an isolated pair of neutral C and Kr atoms, lowest electronic state found, head-on collision, by centre-of-mass energy by scalar-relativistic CCSD(T) (remark: not checked against measurements) -> classical turning point at 1 eV 1.893 Å, classical turning point at 3 eV 1.611 Å, classical turning point at 10 eV 1.326 Å, classical turning point at 30 eV 1.087 Å, classical turning point at 100 eV 0.830 Å, classical turning point at 300 eV 0.592 Å
an isolated pair of neutral Ti and Lu atoms, lowest electronic state found, head-on collision, by centre-of-mass energy by scalar-relativistic r²SCAN (remark: not checked against measurements) -> classical turning point at 300 eV 0.831 Å, classical turning point at 1000 eV 0.611 Å, classical turning point at 3000 eV 0.4387 Å
an isolated pair of neutral Co atoms, lowest electronic state found, head-on collision, by centre-of-mass energy by scalar-relativistic MP2 (remark: not checked against measurements; far from CCSD(T), as second order isn't enough) -> classical turning point at 1 eV 1.385 Å, classical turning point at 3 eV 1.345 Å, classical turning point at 10 eV 1.251 Å, classical turning point at 30 eV 1.111 Å
two-atom system of uncharged Mo and Lu in free space, energies in the center-of-mass system, collision at zero impact parameter, lowest state found by scalar-relativistic Hartree-Fock (remark: not checked against measurements) -> classical turning point at 3000 eV 0.518 Å
an isolated pair of neutral Mg and Tl atoms, lowest electronic state found, head-on collision, by centre-of-mass energy by scalar-relativistic LDA (remark: not checked against measurements) -> classical turning point at 1000 eV 0.562 Å, classical turning point at 3000 eV 0.3893 Å
two-atom system of uncharged Na and Cd in free space, energies in the center-of-mass system, collision at zero impact parameter, lowest state found by scalar-relativistic r²SCAN (remark: not checked against measurements) -> classical turning point at 1000 eV 0.506 Å, classical turning point at 3000 eV 0.3353 Å
two-atom system of uncharged Rb and Tc in free space, energies in the center-of-mass system, collision at zero impact parameter, lowest state found by scalar-relativistic CCSD(T) (remark: not checked against measurements) -> classical turning point at 3 eV 2.010 Å, classical turning point at 10 eV 1.702 Å, classical turning point at 30 eV 1.443 Å, classical turning point at 100 eV 1.153 Å, classical turning point at 300 eV 0.907 Å, classical turning point at 1000 eV 0.650 Å
two-atom system of uncharged Ag and Ta in free space, energies in the center-of-mass system, collision at zero impact parameter, lowest state found by scalar-relativistic MP2 (remark: not checked against measurements; lacks spin-orbit coupling, which matters here) -> classical turning point at 1 eV 2.021 Å, classical turning point at 3 eV 1.895 Å, classical turning point at 10 eV 1.679 Å, classical turning point at 30 eV 1.447 Å, classical turning point at 100 eV 1.187 Å